First-principles data

formula, symmetry, system, functional, atomic volume [Å3/atom]
MnCoNi4, Pmm2, at 10 GPa, vdW-DF2, 11.3
B20 iron monosilicide, -, "(001) biaxial strain, ε = +3%", DFT-HSE06, 11.0
Co₂SrGe₂, Fmmm, -, DFT-r2SCAN, 17.5
Al₃Au₆Nb₂Ta, Cmmm, -, PET-OMAD-S (machine-learned potential), 16.3
ScZrIn, I4mm, -, DFT-r2SCAN, 22.9
ordered HgS₀.₂₅Se₀.₅Te₀.₂₅, R3m, -, PBEsol+D3(BJ), 28.8
NaHS, I4/m, -2.4% biaxial strain in the (001) plane, PBEsol+D3, 15.2
NOF, P212121, at 1.5 GPa, rVV10, 12.0
Zr₄GeC₂As, P6̄m2, -, PET-OMAD-S (machine-learned potential), 16.1
CoFeTiSi, I4̄m2, -, DFT-r2SCAN, 11.5
Ba₃GeO, Imma, -, DFT-HSE06, 31.0
Ga₄NP₂As, R3m, at a pressure of 6 GPa, GFN1-xTB (tight binding), 19.1